Simulation summary

r²SCAN+rVV10 predicts that Ru2O2BrF3 (C2) has a ⟨d⟩ from the F site to its 2 NNs of 2.054 angstrom.